rev-vdW-DF2 gives the transition state of hydrogen in-diffusion at the Ni–Si-terminated NiSi(111) surface (axes b < a < c, 1.3 H atoms/nm², between its most stable site up to 2.15 Å deep and that 2.15 to 4.3 Å deep) a lower of the two H vibrational frequencies perpendicular to the path (host atoms fixed) of 821 cm⁻¹ and a H vibrational frequency (higher of two transverse modes, frozen lattice) of 1992 cm⁻¹.
HSE06 (partly with r2SCAN force constants) + T-matrix and Boltzmann transport gives Bi replacing C in 3C-CSi (charge +1, no free-carrier scattering) (remark: the same calculation in r2SCAN missed its lab check on dopants that give free carriers; the defect's scattering is probably a little low; rough, as it's largely extrapolated to long waves) a lattice thermal conductivity (LTC) with 1 × 10^21 defects/cm^3 at T = 300 K of 38.2 W/m-K.
r2SCAN meta-GGA gives Rh (Fm$\bar{3}$m) (in tension along [100], other stresses relaxed) (remark: run without spin, though a magnetic state lies lower at the highest stress; past the first instability in r2SCAN) a strain energy at 27.5% tensile strain of 579.3 meV atom⁻¹, a strain energy at 30% tensile strain of 648.3 meV atom⁻¹, a strain energy at 32.5% tensile strain of 716.8 meV atom⁻¹, a strain energy at 35% tensile strain of 784.4 meV atom⁻¹ and a strain energy at 37.5% tensile strain of 850.5 meV atom⁻¹.
binary-encounter-Bethe (BEB) theory on Hartree-Fock orbitals with an ωB97M-V threshold predicts that gaseous EtCp (name: ethylcyclopentadienyl radical) (remark: not checked against measurements; its ionization threshold is unsure) has a Maxwellian electron-impact ionization rate coefficient at T$_e$ = 2 eV of 6.1e-16 m³/s, a Maxwellian electron-impact ionization rate coefficient at T$_e$ = 3 eV of 3.9e-15 m³/s, a Maxwellian electron-impact ionization rate coefficient at T$_e$ = 5 eV of 2.2e-14 m³/s and a Maxwellian electron-impact ionization rate coefficient at T$_e$ = 10 eV of 1.1e-13 m³/s.
r2SCAN meta-GGA gives an O atom (bonded to 1 In and 2 Ga at 1.83 to 2.14 Å) in low-density amorphous InGaZnO$_4$ (5.53 g/cm³) (defect-free, quenched sample 5) (remark: such values missed their lab check; a learned potential made the glass) a C_Q (e²qQ/h) of ¹⁷O of 5.32 MHz and an electric-field-gradient (EFG) asymmetry η of 0.69.
r2SCAN + one-dimensional multiphonon theory with HSE06 coupling gives a complex of an interstitial H atom and P replacing Si in β-N$_4$Si$_3$ (P6$_3$/m) (net spin 1 μB at charge -1 and 0 μB at charge -2) (remark: it has rearranged away from the named sites; one charge is never the lowest (negative U); from an extrapolated curve; other routes probably dominate; such values missed their lab check badly, and real capture can be far faster) a direct multiphonon hole capture cross-section at 300 K, charge state -2 of 3.3e-21 cm².
ωB97M-V//r2SCAN+rVV10 predicts that SF$_4$ on Si(111) whose top Si atoms each carry one H (coverage 0.87 per nm², intact) (remark: not checked against measurements) has an adsorbate binding energy E$_b$ (more negative = stronger binding) of -0.21 eV.
LAK on r2SCAN geometries gives a Ga atom (bonded to 4 O; 2.52 Å from the defect) at interstitial H (charge -1; as a hydroxyl; nearest metals Ga at 2.5 Å, In at 2.6 Å, Ga at 2.7 Å, Ga at 3.0 Å and Ga at 3.1 Å) in a-In-Ga-O (cation ratio In:Ga = 1:5) (remark: such values missed their lab check; a learned potential made the glass; metals trap two of the electrons, and in HSE06 such forms are almost never as stable as charge +1) a ⁷¹Ga C_Q of -23.3 MHz.